Simulation summary

r2SCAN on HSE06 geometries run on diamond cubic elemental silicon, zinc–vacancy pair, charge -2, spin 1, about C3v symmetry, nucleus: Si with 4 Si at 2.36 to 2.37 Å, 3.99 Å from the atom with the most spin, mean of 3 alike (remark: the isotropic part lacks core polarization) finished: isotropic ²⁹Si hyperfine parameter A_iso = -11.6 MHz, axial spin-dipolar term b of the ²⁹Si A-tensor (A∥ = a_iso + 2b) = -1.53 MHz
r2SCAN on HSE06 geometries run on 4H-carborundum, defect pair of an interstitial oxygen atom and a fluorine atom occupying a carbon lattice site, 4H polytype, charge 0, spin 1/2, on the quasi-cubic site of C, about Cs symmetry, nucleus: Si with 4 C at 1.87 to 1.90 Å, 3.06 Å from the atom with the most spin (remark: probably depends on the cell's size; the isotropic part lacks core polarization) finished: isotropic ²⁹Si hyperfine parameter A_iso = -27.2 MHz, axial spin-dipolar term b of the ²⁹Si A-tensor (A∥ = a_iso + 2b) = -2.15 MHz
HSE06 run on β-trisilicon tetranitride, platinum atom occupying a silicon lattice site, charge -1, spin 1/2, about C1 symmetry, nucleus: Si with 4 N at 1.66 to 1.75 Å, 3.18 Å from the atom with the most spin, mean of 2 alike (remark: the isotropic part lacks core polarization) finished: isotropic ²⁹Si hyperfine parameter A_iso = 9.91 MHz, axial spin-dipolar term b of the ²⁹Si A-tensor (A∥ = a_iso + 2b) = -1.13 MHz
r2SCAN on HSE06 geometries run on alpha-quartz silicon(IV) oxide, defect pair of a carbon atom occupying a silicon lattice site and a boron atom occupying a silicon lattice site, charge 0, spin 1/2, about C1 symmetry, nucleus: Si with 4 O at 1.60 to 1.66 Å, 1.66 Å from the atom with the most spin (remark: the isotropic part lacks core polarization) finished: isotropic ²⁹Si hyperfine parameter A_iso = 41.6 MHz, axial spin-dipolar term b of the ²⁹Si A-tensor (A∥ = a_iso + 2b) = 0.75 MHz